Simulation summary

[r²SCAN+rVV10] monoclinic B₂Rb₂S₇ (C2/c, No. 15): density of states effective mass for electrons = 3.4 m_e, CB effective density of states at 300 K = 1.6e+20 cm^-3, splitting between the lowest and second-lowest conduction bands = 0.04 eV, hole effective mass m_p* = 4.2 m_e, density-of-states mass m_d* for holes = 4.5 m_e, valence-band effective DOS at 300 K = 2.4e+20 cm^-3
[r²SCAN+rVV10] orthorhombic K₂PdSe₂ (Immm, No. 71): density of states effective mass for electrons = 2.6 m_e, CB effective density of states at 300 K = 1e+20 cm^-3, splitting between the lowest and second-lowest conduction bands = 2.81 eV, hole effective mass m_p* = 1.9 m_e, density-of-states mass m_d* for holes = 3.8 m_e, valence-band effective DOS at 300 K = 1.8e+20 cm^-3